compound & space group & case & functional & remark & result & experiment \\
\hline
cubic indium (In) & P4$_{1}$32 & (001) facet, 8.1 Å film & DFT (r2SCAN) & - & average nearest-neighbour interatomic distance 3.148 Å; vertical distance between the film's topmost and bottommost nuclei 6.990 Å; smallest interatomic separation 3.112 Å & - \\
trigonal dicobalt nitride (Co$_{2}$N) & P$\bar{3}$1m & (11$\bar{2}$0) facet, 4.6 Å film & DFT (PBEsol) & - & density of electronic states g(E) within roughly 0.2 eV on either side of the Fermi level 1.323 states/eV per atom; spin polarization near E$_{F}$ -44.54 %; largest single-site spin moment (m$_{max}$) 0.954 μB & - \\
PtSSe & - & two-dimensional crystal & BLYP & - & valence band maximum below the vacuum level 5.68 eV & - \\
rhombohedral Mg$_{4}$Pt$_{2}$PdAg & R$\bar{3}$m & (11$\bar{2}$0) facet, 4.5 Å film & DFT (PBEsol) & doubtful & density of electronic states g(E) within roughly 0.2 eV on either side of the Fermi level 0.386 states/eV per atom & - \\
t-hafnia & - & (101) facet, 11.7 Å film & DFT (PBEsol) & - & valence band maximum below the vacuum level 6.80 eV & - \\
monoclinic copper germanium telluride (Cu$_{2}$GeTe$_{3}$) & Cm & B incorporated on the Ge sublattice, 1 in 5 & DFT (r2SCAN) & - & density of electronic states g(E) within roughly 0.4 eV on either side of the Fermi level 0.239 states/eV per atom & - \\
monoclinic CaB$_{2}$N$_{3}$H$_{13}$ & P2$_{1}$/c & - & r²SCAN+D4 & doubtful: it includes the strain energy of another functional's geometry & formation energy per atom -0.48 eV per atom & - \\
KTiS2 & R3m & neutral Ti vacancy, 28-atom cell, from the pure elements & DFT (r2SCAN) & - & defect formation energy 2.87 eV & - \\
cubic CaLaCuGa & F$\bar{4}$3m & (110) facet, 7.7 Å film & hybrid DFT (HSE06) & - & work function φ 3.25 eV & - \\
rhombohedral IrPd$_{2}$Sn$_{4}$ & R$\bar{3}$m & (10$\bar{1}$1) facet, 10.8 Å film & r²SCAN+SOC & doubtful: it includes the strain energy of another functional's geometry & surface energy σ 0.92 J/m2 & - \\
triclinic MoCo$_{3}$Si$_{2}$Ge$_{2}$ & P1 & - & DFT (r2SCAN) & - & Ge–neighbour distance averaged over the 13 closest atoms 2.687 Å & - \\
monoclinic ScTi$_{2}$InC & P2/m & - & hybrid DFT (HSE06) & - & density of electronic states g(E) within roughly 0.4 eV on either side of the Fermi level 0.476 states/eV per atom & - \\
wadsleyite (magnesium orthosilicate) & - & Ti incorporated on the Mg sublattice (site 1 of 3), 1 in 8 & DD-RSH-CAM & - & calculated energy gap between occupied and unoccupied states 4.740 eV; total magnetization of the cell 2 μB; largest single-site spin moment (m$_{max}$) 1.463 μB & - \\
monoclinic ordered In$_{0.4}$Al$_{0.6}$P$_{0.4}$As$_{0.6}$ & C2 & neutral P self-interstitial, 30-atom cell & GAM & doubtful & calculated maximum bandgap in the neighbourhood of the Fermi energy 0.683 eV & - \\
BaFeSi$_{3}$ & - & (100)-oriented film, about 8 Å thick (on the ordered crystal's own axes) & DFT (PBEsol) & - & unit-cell edge length a 4.242 Å; unit cell dimension b 9.919 Å; average nearest-neighbour interatomic distance 2.492 Å; thickness excluding van der Waals radii 6.910 Å & - \\
FePd3Cu & C2/m & - & BEEF-vdW & - & calculated band-gap energy 0.00 eV & - \\
tetragonal PdNi$_{4}$ & I4/mmm & (110) facet, 9.0 Å film & HISS & doubtful: it includes the strain energy of another functional's geometry & surface energy σ -0.17 J/m2 & - \\
orthorhombic uranium(VI) oxide (UO$_{3}$) & P2$_{1}$2$_{1}$2$_{1}$ & Se incorporated on the O sublattice (site 1 of 3), 1 in 24 & GAM & - & calculated maximum bandgap in the neighbourhood of the Fermi energy 0.790 eV; calculated energy gap between occupied and unoccupied states 0.790 eV & undoped UO3 (phase not stated): band gap 2.3 eV \\
monoclinic Na$_{2}$TlAs & P2$_{1}$/m & (010) facet, 11.3 Å film & DFT (r2SCAN) & - & CBM depth below vacuum 2.79 eV & - \\
cubic VZn$_{7}$ & Fm$\bar{3}$m & - & DFT (PBEsol) & - & density of electronic states g(E) within roughly 0.4 eV on either side of the Fermi level 0.446 states/eV per atom & - \\
tetragonal WNi$_{3}$Zn$_{2}$ & P4/mmm & (101) facet, 12.9 Å film & AM05 & doubtful: it includes the strain energy of another functional's geometry & surface energy σ 2.83 J/m2 & - \\
tetragonal Ru$_{3}$CoNiAl$_{5}$ & P4mm & neutral Ru-site vacancy (next to 8 Al, 1 Co and 5 Ru), 40-atom cell & DFT (r2SCAN) & - & density of electronic states g(E) within roughly 0.4 eV on either side of the Fermi level 0.484 states/eV per atom & - \\
Ca2HfTaN4 & P2/m & neutral Hf vacancy, 32-atom cell, from the pure elements & hybrid DFT (HSE06) & doubtful: it includes the strain energy of another functional's geometry & defect formation energy 4.38 eV & - \\
Zr$_{6}$Ga$_{2}$Al & - & (10$\bar{1}$0)-oriented film, about 13 Å thick (on the ordered crystal's own axes), with Zn for the outermost Ga & WC & - & density of electronic states g(E) within roughly 0.2 eV on either side of the Fermi level 1.457 states/eV per atom & - \\
trigonal MgYAl$_{4}$ & P$\bar{3}$m1 & (10$\bar{1}$0) facet, 9.5 Å film & r²SCAN+rVV10+SOC & - & density of electronic states g(E) within roughly 0.2 eV on either side of the Fermi level 0.525 states/eV per atom & - \\
rhombohedral Be$_{2}$Zn$_{3}$Se$_{5}$ & R3m & neutral Se-site vacancy (site 3 of 5), 40-atom cell, from the pure elements & MACE-MPA-0 (machine-learned potential) & - & defect formation energy 3.53 eV & - \\
tetragonal Ni$_{7}$Ge$_{2}$Si & I4/mmm & (100) facet, 3.6 Å film & r²SCAN+rVV10 & doubtful: it includes the strain energy of another functional's geometry & surface energy σ 2.11 J/m2 & - \\
TiNi$_{2}$Al$_{5}$ & - & (100)-oriented film, about 8 Å thick (on the ordered crystal's own axes) & OFR2 & - & work function φ 4.47 eV & - \\
rhombohedral Hf$_{3}$N$_{2}$ & R$\bar{3}$c & (10$\bar{1}$1) facet, 9.1 Å film & DFT (r2SCAN) & - & surface energy σ 2.48 J/m2 & - \\
NiAs-type aluminum arsenide & P6$_{3}$/mmc & Br incorporated on the As sublattice, 1 in 24 & DFT (r2SCAN) & - & energy of substitution -0.43 eV & - \\
monoclinic AgHg$_{2}$InS$_{4}$ & Cm & (010) facet, 10.3 Å film & HSEsol & - & calculated E$_{g}$^dir 1.713 eV & - \\
hexagonal Ti$_{5}$Co$_{3}$ & P6$_{3}$/mcm & neutral Ti self-interstitial, 32-atom cell & r²SCAN+rVV10 & - & density of electronic states g(E) within roughly 0.4 eV on either side of the Fermi level 0.878 states/eV per atom & - \\